DFT results

At the r2SCAN+rVV10 level, Mo(CO)6 adsorbed on a full inhibitor layer of trimethoxy(phenyl)silane (bound by SiPh(OMe)3 + H* → SiC8H11O2* + CH4O; 2.1 per nm²) on a-SiO2 slab with 4.1 surface OH per nm² (A = 1.45 nm² per cell) (remark: not checked against measurements; one patch of a glass that a learned potential made; the slab has a lower form) shows an adsorption energy for molecular (undissociated) adsorption, negative if favorable of -0.63 eV.

According to r2SCAN+rVV10, Si2Cl6 adsorbed on a full inhibitor layer of (dimethylamino)trimethylsilane (bound by SiMe3(NMe2) → SiC5H14N* + ½ H2; 2.0 per nm²), less one molecule per cell, on clean W(110) (A = 1.48 nm² per cell) (remark: not checked against measurements) has an adsorption energy for molecular (undissociated) adsorption, negative if favorable of -0.90 eV.